Computed values

r²SCAN on r²SCAN+rVV10 geometries predicts that the reaction Ge-Ge + HCl → Ge-Cl + H-Ge of one molecule with one Ge-Ge bond in GeSe glass (mean over 3 typical bonds) (remark: the same calculation in r2SCAN+rVV10 missed its lab check on reaction energies; a learned potential made the glass; many such bonds gave no path) has a ΔE_rxn (vs. free molecule + empty glass, negative = favourable) of 1.19 eV.
transition-state theory on RPBE with PBEsol's prefactor predicts that a single Zn adatom at an A step (with a square microfacet) of Rh(111) (remark: the same calculation in r2SCAN+rVV10 missed its lab check on barriers) has a jump rate per path parallel to the step at its foot, 25 °C of 840000 s⁻¹, a jump rate per path parallel to the step at its foot, 100 °C of 1.9e+07 s⁻¹, a jump rate per path parallel to the step at its foot, 250 °C of 6.5e+08 s⁻¹ and a jump rate per path parallel to the step at its foot, 400 °C of 4.7e+09 s⁻¹.
rev-vdW-DF2 predicts that Ti(CH3)Cl3* → TiCl3* + CH3* on C54-TiSi2(111) (Si-terminated) with 3.7 N(CH3)2/nm² preadsorbed (1.36 nm² cell) (remark: this method missed its lab check on clean surfaces' barriers; the barrier may be far too high, as the path may not begin at the reactant's lowest pose; it binds differently on the clean surface) has an ETS(covered) − ETS(clean), both relative to the gas phase of 1.19 eV.
rev-vdW-DF2//r²SCAN+rVV10 gives the reaction 1/2 H2(g) → H(surface) on initially clean GaN(10-10) after adsorption of 4.1 H atoms per nm² (0.99 nm² cell) (remark: not checked against measurements) a mean reaction energy between zero coverage and this coverage of -0.92 eV and a ΔEr averaged over the coverage interval starting at 2.0 nm⁻² and ending at this coverage of -0.98 eV.
DD-PBE0 on HSE06 geometries gives a Sc_{Hf}-Si_{Hf} pair in o-hafnium oxide in Pca2_1, No. 29 (charge 0, spin 1/2, about C1 symmetry, nucleus: O with 3 Hf at 2.01 to 2.22 Å, 2.77 Å from the atom with the most spin) (remark: a lower, rearranged state exists; the electron may be partly the host's own) a ¹⁷O isotropic hyperfine coupling constant of -6.47 MHz, a ¹⁷O dipolar hyperfine coupling T (A∥ = a_iso + 2T) of -5.83 MHz, an eQV_zz/h at the ¹⁷O nucleus of 1.78 MHz and a N↑ − N↓ in the atom's Voronoi cell of 0.032 electrons.
HSE06 on r²SCAN+rVV10 geometries predicts that polar orthorhombic (Pca21) ZrO2 with Gd on 12.5% of the cation sites and F on 6.25% of the anion sites (stress-free, one quasi-random Zr28Gd4O60F4 cell, uniform polarization reversal with the polar and spacer layers swapping roles) (remark: not checked against measurements) has a barrier height for polarization switching of 76.8 meV per formula unit.
rev-vdW-DF2 gives substitutional Ag at the Ti site 0.4 Å below the Si/Ti-terminated TiSi(210) surface (axes b < c < a) (remark: this method missed its lab check on pure metals) a reaction energy ΔE for host + Ag(s) → Ag-substituted host + Ti(s) of 1.44 eV and a segregation energy E_seg with respect to the same type of site at a depth of 5.1 Å (negative if this site is favoured) of -1.82 eV.
HSE06 hybrid DFT predicts that Ge migration by the interstitial mechanism in ZrSiO4 in I41/amd (path: the lowest for long-range travel along one line, charge 0) (remark: not checked against measurements) has a diffusion energy barrier of 0.33 eV.